Computed values

Compound, Space group, Method, Result
Pd₂PtCu₅, "I4/mmm, tetragonal", r2SCAN, interband ε2 (0.5 eV) 103; interband ε2 (0.75 eV) 56; interband ε2 (1 eV) 40; interband ε2 (1.25 eV) 29; interband ε2 (1.5 eV) 24; interband ε2 (2 eV) 17
La₂Pt₄AgSn₃, "P4̄m2, tetragonal", r2SCAN, interband ε2 (0.5 eV) 59; interband ε2 (0.75 eV) 44; interband ε2 (1 eV) 26; interband ε2 (1.25 eV) 20; interband ε2 (1.5 eV) 15; interband ε2 (2 eV) 15
Y3Ir2Ag, P4/mmm, r2SCAN, interband ε2 (0.5 eV) 66; interband ε2 (0.75 eV) 37; interband ε2 (1 eV) 29; interband ε2 (1.25 eV) 22; interband ε2 (1.5 eV) 17; interband ε2 (2 eV) 9.9
Zr₂Rh₄Pd₂B, "I4/mmm, tetragonal", r2SCAN, interband ε2 (0.5 eV) 22; interband ε2 (0.75 eV) 19; interband ε2 (1 eV) 13; interband ε2 (1.25 eV) 15; interband ε2 (1.5 eV) 32; interband ε2 (2 eV) 27
Sc₃AuO, "I4/mcm, tetragonal", r2SCAN, interband ε2 (0.5 eV) 24; interband ε2 (0.75 eV) 21; interband ε2 (1 eV) 24; interband ε2 (1.25 eV) 18; interband ε2 (1.5 eV) 17; interband ε2 (2 eV) 16
Li₂AgIn, "F4̄3m, cubic", r2SCAN, interband ε2 (3 eV) 1.2; interband ε2 (5 eV) 4.4
SrIr₂In₃, "Cmcm, orthorhombic", r2SCAN, interband ε2 (3 eV) 8.0; interband ε2 (5 eV) 8.3
Pd₈Zn₂As, "Immm, orthorhombic", r2SCAN, interband ε2 (0.5 eV) 70; interband ε2 (0.75 eV) 53; interband ε2 (1 eV) 40; interband ε2 (1.25 eV) 33; interband ε2 (1.5 eV) 29; interband ε2 (2 eV) 19